First-principles data

With GGA-PBEsol, we obtain for the (100) surface of Pt3Au2Cu4 (No. 12) (slab thickness = 12.0 Å) (remark: doubtful) a density of electronic states g(E) within roughly 0.2 eV on either side of the Fermi level of 0.531 states/eV per atom.
With rev-vdW-DF2, we obtain for VRh (No. 65) a density of electronic states g(E) within roughly 0.2 eV on either side of the Fermi level of 0.762 states/eV per atom and a mean Fermi speed of 2.755 10⁵ m/s.
Calculations on Au5Cu4 (No. 139) with SG4 yield a density of electronic states g(E) within roughly 0.2 eV on either side of the Fermi level of 0.281 states/eV per atom.
Calculations on Mg2Zn3Ga4 (No. 69) with BEEF-vdW yield a density of electronic states g(E) within roughly 0.2 eV on either side of the Fermi level of 0.352 states/eV per atom.
Calculations on Fe5Ir (No. 65) with HISS yield a density of electronic states g(E) within roughly 0.2 eV on either side of the Fermi level of 0.294 states/eV per atom, a DOS spin polarization near EF of -38.36 % and a maximum spin magnetic moment on a single atom of 3.131 Bohr magnetons.
Calculations on NiZn2Al6 (No. 189) with r²SCAN yield a density of electronic states g(E) within roughly 0.2 eV on either side of the Fermi level of 0.278 states/eV per atom.
Calculations on the (10-10) surface of Y2Zn6Ge3 (No. 189) (slab thickness = 19.4 Å) with r2SCAN+rVV10 yield a density of electronic states g(E) within roughly 0.2 eV on either side of the Fermi level of 0.277 states/eV per atom.
Calculations on MgSc3In2 (No. 123) with DFT-LDA yield a density of electronic states g(E) within roughly 0.2 eV on either side of the Fermi level of 0.798 states/eV per atom.